the reaction Si2H6* → SiH3SiH2* + H* on Si-terminated TaSi2(10-12) precovered with 7.9 Br per nm², 1.53 nm² cell by r2SCAN+rVV10//rev-vdW-DF2 (remark: the same calculation in rev-vdW-DF2 missed its lab check on clean surfaces' barriers; the layer has a lower arrangement that the search missed; the saddle has no imaginary mode on a rigid slab; the surface itself rearranges; the layer rearranges into a higher form than its reference, and a lower one may exist; may include a further rebuilding of the surface; DFT didn't follow the whole path; it binds differently on the clean surface; the clean surface's value is doubtful) -> transition-state energy relative to that on the clean surface, both referenced to the gas phase 2.09 eV
decomposition of adsorbed Si2H6 to adsorbed SiH3SiH2 and adsorbed H on silicon-terminated NbSi2(10-12) with 13.7 preadsorbed silicon atoms per square nanometer, slab area 1.53 × 10⁻¹⁴ cm² per cell by RPBE//rev-vdW-DF2 (remark: the layer has a lower arrangement that the search missed; it binds differently on the clean surface) -> transition-state energy relative to that on the clean surface, both referenced to the gas phase 1.16 eV
reaction Rh(acac)(cod)* + O* → Rh(CH3C(O)CHC(CH2)O)(cod)* + OH* on Rh(111) precovered with 7.6 O per nm², 1.57 nm² cell, acac: acetylacetonate, cod: 1,5-cyclooctadiene by rev-vdW-DF2 (remark: this method missed its lab check on clean surfaces' barriers; the layer has a lower arrangement that the search missed; the layer rearranges into a higher form than its reference, and a lower one may exist; the search may have missed a lower arrangement of the layer; the clean surface's cell may differ in width; it binds differently on the clean surface) -> transition-state energy relative to that on the clean surface, both referenced to the gas phase 2.16 eV
SiH2I2(ad) → SiHI2(ad) + H(ad) on Co/Si-terminated CoSi(100) precovered with 8.5 × 10¹⁴ Cl atoms/cm², slab area 1.17 × 10⁻¹⁴ cm² per cell by optB88-vdW//rev-vdW-DF2 (remark: the same calculation in rev-vdW-DF2 missed its lab check on clean surfaces' barriers; the layer rearranges into a higher form than its reference, and a lower one may exist; it binds differently on the clean surface; the clean surface's value is doubtful) -> transition-state energy relative to that on the clean surface, both referenced to the gas phase 3.48 eV
Ru(dmbd)(CO)3* → Ru(CH3C(CH)C(CH2)CH3)(CO)3* + H* on Ru(0001) + 3.8 CO/nm², 1.59 nm² cell, dmbd: 2,3-dimethylbutadiene by optB88-vdW//rev-vdW-DF2 (remark: the same calculation in rev-vdW-DF2 missed its lab check on clean surfaces' barriers; the clean surface's value is doubtful) -> transition-state energy relative to that on the clean surface, both referenced to the gas phase 0.00 eV
reaction MoI4* + H* → MoI3* + HI* on Si-terminated tetragonal MoSi2(112) precovered with 7.3 H per nm², slab area 1.24 × 10⁻¹⁴ cm² per cell by r2SCAN+rVV10//rev-vdW-DF2 (remark: the same calculation in rev-vdW-DF2 missed its lab check on clean surfaces' barriers; the surface itself rearranges; the layer rearranges into a higher form than its reference, and a lower one may exist; the clean surface was searched harder than the layer; only an estimate, as no saddle converged) -> transition-state energy relative to that on the clean surface, both referenced to the gas phase 1.69 eV
the reaction SiH3CH3* → SiH2CH3* + H* on Si-terminated Mo3Si(110) precovered with 17.7 Si per nm², 1.35 nm² cell by r2SCAN+rVV10//rev-vdW-DF2 (remark: the same calculation in rev-vdW-DF2 missed its lab check on clean surfaces' barriers; the search may have missed a lower arrangement of the layer; it binds differently on the clean surface) -> transition-state energy relative to that on the clean surface, both referenced to the gas phase 1.58 eV
reaction Ni(CH2CHCH2)(Cp)* → Ni(CH2CHCH2)* + (Cp)* on Ni-terminated δ-Ni2Si(100) (axes b < a < c) precovered with 2.9 N(CH3)2 per nm², slab area 1.05 × 10⁻¹⁴ cm² per cell by rev-vdW-DF2 (remark: this method missed its lab check on clean surfaces' barriers; the barrier may be too high, as the path starts above the reactants' lowest state; the layer rearranges into a higher form than its reference, and a lower one may exist; it binds differently on the clean surface) -> transition-state energy relative to that on the clean surface, both referenced to the gas phase 2.66 eV
AlH(CH3)2* dissociation to Al(CH3)2* and H* on the Al/Ir-terminated IrAl(110) surface with 15.6 preadsorbed Ir atoms per nm², slab area 1.02 × 10⁻¹⁴ cm² per cell by optB88-vdW//rev-vdW-DF2 (remark: the same calculation in rev-vdW-DF2 missed its lab check on clean surfaces' barriers; the clean surface was searched harder than the layer; the clean surface's value is doubtful) -> transition-state energy relative to that on the clean surface, both referenced to the gas phase -0.41 eV
the reaction CH3OH* → CH3* + OH* on Ir(211) precovered with 1.6 (EtCp) per nm², 1.82 nm² cell by optB88-vdW//rev-vdW-DF2 (remark: the same calculation in rev-vdW-DF2 missed its lab check on clean surfaces' barriers; the clean surface's cell may differ in width) -> transition-state energy relative to that on the clean surface, both referenced to the gas phase 0.04 eV
SiH4* → SiH3* + H* step on a NiSi(111) slab with Ni/Si termination and 0.6 iPr-dad per nm² already adsorbed, 1.54 nm² cell, iPr-dad: 1,4-diisopropyl-1,4-diazabutadiene by rev-vdW-DF2 (remark: this method missed its lab check on clean surfaces' barriers; the clean surface's cell may differ in width; the clean surface's value is doubtful; it binds differently on the clean surface) -> transition-state energy relative to that on the clean surface, both referenced to the gas phase -0.08 eV
CH3OH* → CH2OH* + H* on Mo(110) precovered with 4.5 N(CH3)2/nm², slab area 1.12 × 10⁻¹⁴ cm² per cell by rev-vdW-DF2 (remark: this method missed its lab check on clean surfaces' barriers; the layer rearranges into a higher form than its reference, and a lower one may exist; it binds differently on the clean surface) -> transition-state energy relative to that on the clean surface, both referenced to the gas phase 0.51 eV
elementary step Ni(CO)4* → Ni(CO)3* + CO* on NiAl(110) (Al/Ni termination) precovered with 4.3 C2H5 per nm², slab area 0.94 × 10⁻¹⁴ cm² per cell by r2SCAN+rVV10//rev-vdW-DF2 (remark: the same calculation in rev-vdW-DF2 missed its lab check on clean surfaces' barriers; the layer rearranges into a higher form than its reference, and a lower one may exist; the clean surface was searched harder than the layer; the clean surface's value is doubtful) -> transition-state energy relative to that on the clean surface, both referenced to the gas phase 0.26 eV
reaction Al(N(CH3)2)3* → Al(N(CH3)2)2* + N(CH3)2* on Al-terminated θ-CuAl2(001) precovered with 3.3 (Cp) per nm², slab area 1.83 × 10⁻¹⁴ cm² per cell by RPBE//rev-vdW-DF2 (remark: the surface itself rearranges; the layer rearranges into a higher form than its reference, and a lower one may exist; the search may have missed a lower arrangement of the layer; it binds differently on the clean surface) -> transition-state energy relative to that on the clean surface, both referenced to the gas phase 3.40 eV
reaction SiH3N(CH3)2* → N(CH3)2* + SiH3* on Si-terminated PtSi(011) (axes b < a < c) precovered with 5.1 F per nm², slab area 1.58 × 10⁻¹⁴ cm² per cell by rev-vdW-DF2 (remark: this method missed its lab check on clean surfaces' barriers; the surface itself rearranges; the layer rearranges into a higher form than its reference, and a lower one may exist; it binds differently on the clean surface) -> transition-state energy relative to that on the clean surface, both referenced to the gas phase 1.12 eV
Ti(CH3)Cl3* → Ti(CH2)Cl3* + H* step on Si-terminated C54-TiSi2(111) at an H precoverage of 17.6 nm⁻², slab area 1.36 × 10⁻¹⁴ cm² per cell by optB88-vdW//rev-vdW-DF2 (remark: the same calculation in rev-vdW-DF2 missed its lab check on clean surfaces' barriers; the layer has a lower arrangement that the search missed; the surface itself rearranges; the layer rearranges into a higher form than its reference, and a lower one may exist; the search may have missed a lower arrangement of the layer; may include a further rebuilding of the surface; the clean surface was searched harder than the layer) -> transition-state energy relative to that on the clean surface, both referenced to the gas phase 0.99 eV